Calculated properties

| compound | case | functional | remark | shift of the vacuum level from the unmodified surface (against the potential deep in the slab) [eV] |
|---|---|---|---|---|
| germanium (111), monolayer hydrogen-terminated (one H per top Ge atom), after 0.8 H per nm² are replaced by bromine | in-plane supercell area: 1.25 nm2 | rev-vdW-DF2//r2SCAN+rVV10 | r2SCAN+rVV10 missed its lab check on level shifts | 0.28 |